First-principles data

## LiMgIn4 [I4/mcm]
r2SCAN results
calculated E_gap: 0.00 eV

## Sr₇Ge₂Te₂S₇ [No. 31]
r2SCAN results
calculated E_gap: 0.75 eV

## CuIn2P5 [I-4]
HSE06 results
calculated E_gap: 1.14 eV

## Sc₆WO₁₂ [No. 148]
HSE06 results
calculated E_gap: 4.68 eV

## RbMo₂SbO₈ [No. 9]
DD-r2SCANH with spin-orbit coupling results
calculated E_gap: 3.62 eV

## Li₂CaHfO₄ [No. 119]
HSE06 results
calculated E_gap: 5.57 eV

## TlLaSe₂ [No. 166]
HSE06 results
calculated E_gap: 2.08 eV

## Ca₄P₂HI [No. 166]
r2SCAN results
calculated E_gap: 1.94 eV